Computed values

Task: estimate the DFT (PBEsol) result for As2 Pd2 Sr1 (I4/mmm).
Answer: ΔE<sub>f</sub> -0.8 eV atom⁻¹

Q: What does r2SCAN meta-GGA give for Be1 Ge1 N2 (Pmc2<sub>1</sub>)?
A: The G is 159 GPa and the Young's modulus E is 381 GPa.

Task: estimate the a search for hops corrected in HSE06 (with a learned potential, which alone relaxed some or all structures) result for Al1 Cr1 O3 (R3c) (ion: Cu, by: interstitial, directions: 1).
Answer: copper interstitial migration energy along the most favorable pathway (HSE06) 2.56 eV

Q: What does r2SCAN meta-GGA give for Bi4Nb10WTcO36 (P-1)?
A: The volume per atom is 13 Å³/atom.